{"compound": "YAl4N5", "space_group": "C2/m, #12", "method": "DFT (r2SCAN)", "calculated smallest direct gap [eV]": 2.720}
{"compound": "TiSn2SiO8", "space_group": "P-1, #2", "method": "hybrid DFT (HSE06)", "calculated smallest direct gap [eV]": 3.748}
{"compound": "MoWO6", "space_group": "P4/mmm", "system": "+1.5% biaxial strain in the (001) plane, other dimensions held", "method": "DFT (r2SCAN)", "calculated smallest direct gap [eV]": 0.437}
{"compound": "CsAlH4", "space_group": "I-4m2, #119", "system": "keeping the RbAlH4 lattice", "method": "vdW-DF2", "calculated smallest direct gap [eV]": 4.613}
{"compound": "ordered Sn0.5Si0.5C", "space_group": "P6_3mc, #186", "system": "+1.5% shear, axes [1-100] and [0001]", "method": "GW (G₀W₀@PBE)", "calculated smallest direct gap [eV]": 2.847}
{"compound": "ZrC", "space_group": "F-43m, #216", "system": "keeping the SnC lattice", "method": "DFT (PBEsol)", "calculated smallest direct gap [eV]": 0.472}
{"compound": "trigonal K2GeF6", "system": "-1.5% strain applied along the [0001] axis", "method": "DFT (LDA)", "calculated smallest direct gap [eV]": 6.193}
{"compound": "cubic GaP", "method": "PBE+D3", "calculated smallest direct gap [eV]": 1.616, "experimental value": "smallest direct gap = 2.74 eV (approximate)"}